Simulation summary

When HI on Si-terminated CoSi2(111) is calculated with rev-vdW-DF2 (remark: this method missed its lab check on binding energies; some starts fell apart, so it may be short-lived), the adsorption free energy in the harmonic approximation at 200 °C and 10 Pa is 0.75 eV, the adsorption free energy in the harmonic approximation at 300 °C and 10 Pa is 0.96 eV and the adsorption free energy in the harmonic approximation at 400 °C and 10 Pa is 1.17 eV.

We ran ωB97M-V//r²SCAN+rVV10 on the reaction [C2H5O]* + Ru(tmm)(CO)3 → [C2H5O]Ru(tmm)(CO)2* + CO (Ru(tmm)(CO)3 = tricarbonyl(trimethylenemethane)ruthenium) at a full inhibitor layer of ethanol (bound by EtOH + OH* → C2H5O* + H2O; 4.1 per nm²) on a-TiO2 with an OH site density of 4.1 sites/nm² (1.46 nm² periodic slab model) (remark: not checked against measurements; one patch of a glass that a learned potential made; the separated products may be too high) and found that its overall energy change of reaction from isolated reactants to isolated products is 0.49 eV.